Calculated properties

At the r2SCAN level, SiC (carborundum) (P-4m2, #115) (ε_biax = +1% in the (001) plane, all other strains zero) shows a DOS near E_F (about ±0.2 eV) of 0.254 states/eV per atom, an E_strain of 2.242 meV per atom and an average in-plane stress (tensile positive) of 3.251 GPa. According to optPBE-vdW, Zr3Sn (Cmcm, #63) has a DOS near E_F (about ±0.2 eV) of 0.795 states/eV per atom. According to HSE06, MoAs2 (molybdenum diarsenide) (C2/m, #12) ((001) plane strained biaxially by +1.2%) has a DOS near E_F (about ±0.2 eV) of 0.231 states/eV per atom. At the AM05 level, Y4SnSbS2 (P2/m, #10) (ε_biax = -2.4% in the (010) plane, all other strains zero) shows a DOS near E_F (about ±0.2 eV) of 0.336 states/eV per atom. At the HSE06 level, NiCuAl2 (P4/mmm, #123) (ε_biax = +2% in the (001) plane, all other strains zero) shows a DOS near E_F (about ±0.2 eV) of 0.175 states/eV per atom, a mean magnitude of the group velocity on the Fermi surface of 13.20 10⁵ m/s, an E_strain of 8.592 meV per atom and an average in-plane stress (tensile positive) of 6.013 GPa. At the HLE17 level, C15 TaCo2 (Fd-3m) shows a DOS near E_F (about ±0.2 eV) of 0.895 states/eV per atom, a spin polarisation in the vicinity of the Fermi level of 6.39 % and a maximum local spin moment of 1.477 μ_B. According to r2SCAN, PdIn6 (P4/mmm, #123) has a DOS near E_F (about ±0.2 eV) of 0.463 states/eV per atom. At the LDA level, Ti3Co2Au3 (P-62m, #189) (+3.38% [11-20]/[0001] shear strain) shows a DOS near E_F (about ±0.2 eV) of 0.730 states/eV per atom, an E_strain of 2.866 meV per atom and a shear stress of 1.935 GPa. At the r2SCAN level, ZnPbTi4N2 (P-6m2, #187) ((0001) plane strained biaxially by -0.8%) shows a DOS near E_F (about ±0.2 eV) of 0.550 states/eV per atom, an E_strain of 1.022 meV per atom and an average in-plane stress (tensile positive) of -1.750 GPa. According to PBEsol, V3Nb3Ge2Si (P-62m, #189) (pressurized to 20 GPa) has a DOS near E_F (about ±0.2 eV) of 1.055 states/eV per atom, a spin polarisation in the vicinity of the Fermi level of -11.20 % and a maximum local spin moment of 0.276 μ_B. According to HSE06, theta-Al2Cu (I4/mcm) (+2.4% biaxial strain in the (100) plane) has a DOS near E_F (about ±0.2 eV) of 0.311 states/eV per atom, an E_strain of 8.694 meV per atom and an average in-plane stress (tensile positive) of 2.863 GPa. According to PBEsol, WIr2Co (Cmcm) has a DOS near E_F (about ±0.2 eV) of 0.833 states/eV per atom.